Q: What does PBEsol on r2SCAN+rVV10 geometries give for rutile-phase TiO2 doped substitutionally with 1 Ga in place of Ti and interstitially with 1 Li per 16 formula units (lowest arrangement found, stress-free, space group Cm, the ideal rutile cell's axes a ≤ b) (remark: not checked against measurements; the rutile cell can't hold a distortion that may lower it)?
A: The average Born effective charge of Ti along the a axis is 5.71 e, the average Z*bb(Ti) is 5.80 e, the average Born effective charge of Ti along the c axis is 7.22 e, the average Born effective charge of Ga along the a axis is 4.23 e, the average Z*bb(Ga) is 4.03 e and the average Born effective charge of Ga along the c axis is 4.05 e.

Q: What does HSE06 on r2SCAN geometries give for a Ga atom (bonded to 3 O; to 4 O without the defect; 1.34 Å from the defect) at an O vacancy with one H 3.9 Å away (charge -1; as H on metal; the missing O was bonded to 3 Ga; the metals nearest to the vacant site are Ga at 1.3 Å, Ga at 1.5 Å, Zn at 1.8 Å, Zn at 3.2 Å and Zn at 3.3 Å) in non-crystalline Ga-Zn oxide of metal composition Ga:Zn = 1:1 (remark: such values missed their lab check; a learned potential made the glass; metals trap two of the electrons)?
A: The ⁷¹Ga QCC (C_Q) is 18.9 MHz.

Task: estimate the RPBE ΔSCF on r2SCAN+rVV10 geometries result for an F atom (bonded to Mo; F-Mo 1.85 Å) of intact adsorbed MoF6 on clean Al(111) (coverage 0.91 per nm²) (remark: its lab check passed, but had no case like this; at best metastable, as a reacted form is lower).
Answer: F 1s core-level binding energy (CLBE, Fermi-level reference, aligned to one measured peak) 683.97 eV

Q: What does rev-vdW-DF2//r2SCAN+rVV10 give for the reaction O-H* + Si3H8 → O-SiH2(SiH3)* + SiH4 (first ligand exchange) on a-SiO2 (4.1 OH/nm²) (1.45 nm² cell) (remark: r2SCAN+rVV10 missed its lab check on barriers; one patch of a glass that a learned potential made)?
A: The activation energy Ea measured from the adsorbed state is 1.81 eV, the ΔETS (vs. separated reactants) is 1.12 eV, the reverse energy barrier from the product state before desorption is 2.33 eV and the largest energy rise from any state to any later state along the reaction coordinate, including product desorption is 1.81 eV.

Q: What does DD-PBE0 on HSE06 geometries give for the complex formed by Al-site Zn and Al-site Li (Zn_Al–Li_Al) in 2H-aluminum nitride (charge -1, spin 1, about Cs symmetry)?
A: The integrated spin density summed over all Al sites is 0.01 electrons, the integrated spin density summed over all Li sites is 0.07 electrons, the integrated spin density summed over all N sites is 1.91 electrons and the integrated spin density summed over all Zn sites is 0.02 electrons.

Q: What does r2SCAN give for a Ga atom (bonded to 4 O; 3.96 Å from the defect) at an O vacancy (charge +2; the missing O was bonded to 1 In and 2 Ga; nearest metals Ga at 2.1 Å, In at 2.3 Å, Ga at 2.4 Å, Ga at 3.0 Å and In at 3.5 Å) in non-crystalline In-Ga oxide of metal composition In:Ga = 1:1 (remark: not checked against measurements; a learned potential made the glass; without the cell's charged background, about 0.2 eV higher per unit of positive charge; with the core hole its sign may differ)?
A: The initial-state contribution to the Ga 1s binding energy shift from the average over Ga atoms in the defect-free film is 0.05 eV and the change in the atom's initial-state Ga 1s binding energy on introducing the defect is 0.32 eV.

Task: estimate the r2SCAN+rVV10 result for the band of the bend of CH bonded to two C and Hf (mixed with the C-C stretch of CH bonded to two C and Hf; the highest in wavenumber of 5 such; 2 modes per cell) at the reacting site after the step N-H* + HfCp(NMe2)3 → N-Hf(C5H5)(NMe2)2* + HNMe2 on NH2/NH-terminated β-Si3N4(0001) (6.0 NH2 nm⁻², 6.0 NH nm⁻²) (1.5 nm² cell) (remark: the product may have lower forms).
Answer: share of the assigned vibration in the band 55 %

Task: estimate the HSE06 ΔSCF on r2SCAN+rVV10 geometries result for a surface Zn atom (bonded to 3 O, and to F of the adsorbate; 0.1 Å above the adsorbate-free surface's top heavy atom; one of 2 alike) beside the adsorbed product of the step WF6 → WF5* + F* on clean wz-ZnO(10-10) surface (coverage 0.75 per nm²) (remark: its lab check passed, but had no case like this; the product may have lower forms).
Answer: Zn 2p3/2 BE shift from the substrate signal 0.85 eV